Calculations on hexagonal tin zinc selenide (SnZnSe2) in P63mc with r2SCAN+rVV10 yield a theoretical direct band gap of 1.303 eV. Calculations on tetragonal intermetallic Cd2Cu in I4/mmm with DFT-r2SCAN yield a density of states N(E) averaged over approximately EF ± 0.2 eV of 0.223 states/eV per atom, a mean Fermi speed of 14.43 10⁵ m/s, an intraband plasma frequency ωp (isotropic average) of 8.832 eV, a free-carrier plasma energy in the ab plane of 8.738 eV, an ωp ∥ c of 9.016 eV and a ρ × λ (directional average) of 9.861 10⁻¹⁶ Ω m². With DFT-HSE06, we obtain for hexagonal intermetallic Zr2ZnAl3 in P63/mmc a V/N of 17 A^3/atom. With DFT-r2SCAN, we obtain for tetragonal cadmium zinc sulfide (CdZn2S3) in I-4m2 (+3% biaxial strain in the (001) plane) a κl,avg (300 K) of 10.67 W/mK, a κL (⊥ c, 300 K) of 11.77 W/mK and a mean phonon thermal conductivity κph at 300 K, excluding phonon-isotope scattering of 11.20 W/mK. With PBEsol+D3(BJ), we obtain for monoclinic ordered In0.5Ga0.5S0.5Se0.5 in Pm a direction-averaged hole mass mh (harmonic mean) of 0.313 mₑ. Calculations on rhombohedral lead tin telluride (Pb4SnTe5) in R-3m (-3% biaxial strain in the (0001) plane) with GFN1-xTB (tight binding) yield a lowest zone-center optical phonon frequency (negative if imaginary) of 47.66 1/cm. Calculations on trigonal C4GeMoW2 in P3m1 (-0.5% biaxial strain in the (11-20) plane) with DFT-HSE06 yield a V/N of 12 A^3/atom. Calculations on tetragonal silver lanthanum fluoride (AgLaF4) in P4/mmm with PBEsol+D3(BJ) (remark: doubtful) yield a direction-averaged hole mass mh (harmonic mean) of 5.958 mₑ.